Simulation summary

r2SCAN run on ordered Hf₀.₁₂₅Ti₀.₈₇₅Si in Fmmm, no. 69, +3% isotropic strain within the (100) plane finished: D(E) averaged from about 0.4 eV below to about 0.4 eV above EF = 0.559 states/eV per atom, E_strain = 15.13 meV atom⁻¹, avg. in-plane stress (+ = tension) = 5.521 GPa
PBE+U run on C₈EuGe₆ in Imm2, no. 44 finished: V/N = 14.2 Å^3/atom
PBEsol run on Re₃S₅Se, two-dimensional crystal finished: D(E) averaged from about 0.2 eV below to about 0.2 eV above EF = 0.328 states/eV per atom
PBEsol run on ordered Cd₀.₅Hg₀.₅BeS₂ in P3m1, no. 156, uniaxial ε_[0001] = +1.5%, ε⊥ = 0 finished: average nearest-neighbor distance = 2.246 Å, minimum first-shell distance around Cd = 2.475 Å, longest Cd–neighbour distance in the first coordination sphere = 2.501 Å
PBE run on BiO₆Pb₂Ta in Amm2, no. 38 finished: calculated band gap = 1.52 eV
GLLB-SC run on tetragonal perovskite O₃PbTi, +3% strain applied along the [110] axis finished: directional harmonic mean hole mass ⟨1/mh*⟩⁻¹ = 0.679 m0
rev-vdW-DF2 run on Si2O3H2 in R-3, -1.2% uniaxial strain along [0001] finished: calculated Eg^dir = 6.209 eV
PBE run on ordered Ta₀.₅Nb₀.₅N in Imm2, no. 44 finished: Debye temperature derived from elastic moduli = 685.0 K